First-principles data

| Crystal | System | Functional | Remark | Result |
|---|---|---|---|---|
| NH2N adsorbed on Ru(10-15) | - | r2SCAN+rVV10//rev-vdW-DF2 | the same calculation in rev-vdW-DF2 missed its lab check | ΔE_form (ref. NH3(g) and H2(g)) 0.49 eV |
| Rh(CH3C(CH2)CH3)Cl2 on Al/Rh-terminated RhAl(110) | - | r2SCAN+rVV10//rev-vdW-DF2 | the same calculation in rev-vdW-DF2 missed its lab check; some starts fell apart, so it may be short-lived | formation energy w.r.t. Rh(s) + CH4(g) + HCl(g) + H2(g) 0.95 eV |
| CH3CH2CH2CH on the Al/Ni-terminated (110) surface of NiAl | - | optB88-vdW//rev-vdW-DF2 | the same calculation in rev-vdW-DF2 missed its lab check | ΔE_form (ref. CH4(g) and H2(g)) 3.23 eV |
| CH adsorbed on Rh(111) with a precoverage of 6.0 CO nm⁻² | lateral cell area: 1.01 nm² | rev-vdW-DF2 | this method missed its lab check on clean surfaces | ΔE_form (ref. CH4(g) and H2(g)) 0.66 eV; change in adsorption energy relative to the clean surface (positive = weaker binding) 0.07 eV |